DFT results

We ran r²SCAN+rVV10 on Ti(0001) on a MgTe(10-10) substrate, fit 2 (remark: this method failed a lab check: work of separation) and found that its ideal work of separation is 1.75 J/m^2.
When a CuPd(110) coating on LiTaO3(10−10) (lithium niobate type) is calculated with r²SCAN+rVV10 (remark: this method failed a lab check: a work of adhesion's change between two substrates), the ideal work of separation is 1.17 J/m^2, the work of adhesion (capped at twice the metal surface energy) is 1.17 J/m^2 and the θc is 114 °.
When Pnma SrH2(011) on P63/m Ba4Ta2O9(10-10) is calculated with r²SCAN+rVV10 with HSE06 band edges, the barrier height for holes going from SrH2 to Ba4Ta2O9 is 0.879 eV and the barrier height for electrons going from Ba4Ta2O9 to SrH2 is -0.511 eV.
We ran r²SCAN+rVV10 on Ti2InN(0001) on a Rb2Te(111) substrate and found that its minimum distance across the interface d_min is 2.89 Å and its dipole-induced potential shift at the interface is 4.10 eV.